First-principles data

When B3GaN4 [P3m1] is calculated with LDA, the volume is 7 Å³/atom.

When Sc3ZnS [Pm-3m] is calculated with TASK, the density of states within about 0.2 eV of the Fermi level is 0.370 states/eV per atom.

We ran rev-vdW-DF2 on Ni7Ag [Fm-3m] and found that its spin polarisation near the Fermi level is -76.74 % and its largest spin moment on one atom is 0.612 μB.

When RbCdClBr2 [P21/m] ((001) biaxial strain, ε = -1.5%) is calculated with r2SCAN, the static permittivity is 7.